Calculations on the (010) face of orthorhombic Zn₅SSe₃Te (space group Imm2) (8.0 Å thick film) with PBEsol yield a nearest-neighbor distance averaged over all atoms of 2.385 angstrom, a film thickness (nucleus to nucleus) of 6.911 angstrom and a shortest nearest-neighbor distance of 2.261 angstrom.

Calculations on W_S[0] in a sheet of WS₂ (36-atom simulation cell) with PBE (remark: doubtful) yield an electron affinity of 4.6 eV.

With PBE, we obtain for the (111) surface of NaTl-type LiCd (space group Fd-3m) (15.5 Å film) a work function φ of 3.1 eV.

With r2SCAN, we obtain for the (11-20) surface of wurtzite AlP (space group P63mc) (5.8 Å film) a surface formation energy of 1.0 J m⁻².

Calculations on the (111) face of cubic LaIn₃ (space group Pm3̄m) (5.5 Å thick film) with PBE yield a N(E) within ~0.2 eV of EF of 0.635 states/eV per atom.

With PBE, we obtain for Ga_Si in rhombohedral MoSiC₂ (space group R3m) (on 1 of 7 sublattice sites) (remark: doubtful: the average over energy may be far from the value at the Fermi level itself, and can even change the other way) a N(E) within ~0.4 eV of EF of 0.437 states/eV per atom.

With PBE, we obtain for V_Ni[0] in NiAs-type NiTe (+0.5% biaxial (0001) strain, 32-atom supercell, Te-rich conditions) (remark: doubtful: it includes the strain energy of another functional's geometry) a defect formation enthalpy ΔHf of -0.2 eV.

With r2SCAN, we obtain for B_N in tetragonal CaN₂ (space group I4/mmm) (on 1 of 16 sublattice sites) an energy of substitution of -0.1 eV.

Calculations on a free-standing 2D crystal of Ga₈Se₅Te₂S with MACE-MPA-0 (machine-learned potential) yield a mixing energy relative to isostructural Ga₈Se₅S₃ and Ga₈Se₅Te₃ sheets of 0.428 meV per atom.

Experiment gives Li2O (Fm-3m) a band gap of 8.0 eV (single crystal). With PBE, we obtain for alpha-Li₂O a calculated energy band gap of 5.0 eV.

Calculations on monoclinic Al₅PAs₃Sb (space group Cm) with LDA yield a calculated minimum direct band gap of 0.881 eV.

Calculations on orthorhombic TaNbAsP (space group Imm2) with PBEsol yield a unit cell dimension a of 3.361 angstrom, a b of 3.389 angstrom, a lattice parameter c of 11.46 angstrom, a calculated density of 9.659 g/cm^3, a nearest-neighbor distance averaged over all atoms of 2.541 angstrom and a shortest nearest-neighbor distance of 2.513 angstrom.

With r2SCAN, we obtain for tetragonal BaTiSO₂ (space group P4/mmm) a calculated density of 5.125 g/cm^3, a nearest-neighbor distance averaged over all atoms of 2.290 angstrom, an average distance d_avg from O to the 2 nearest atoms of 2.050 angstrom and an average distance d_avg from S to the 2 nearest atoms of 2.401 angstrom.

With PBE+D3(BJ), we obtain for Nb_W (next to 1 Se and 5 Te) in monoclinic WSeTe (space group Cm) (on 1 of 8 sublattice sites) a unit cell dimension a of 27.28 angstrom, a b of 3.403 angstrom, a lattice parameter c of 5.889 angstrom, a doped-site bond distance d_avg, averaged over the 6 nearest neighbours of 2.713 angstrom and a per-atom volume change ΔV/V0 of 0.620 %.

With r2SCAN, we obtain for hexagonal TiCrP (space group P6̄2m) a N(E) within ~0.4 eV of EF of 0.597 states/eV per atom.

Calculations on the (010) face of Rh2O3(II)-type In₂O₃ (5.5 Å thick film) with r2SCAN yield a nearest-neighbor distance averaged over all atoms of 2.080 angstrom, a film thickness (nucleus to nucleus) of 4.757 angstrom and a shortest nearest-neighbor distance of 2.001 angstrom.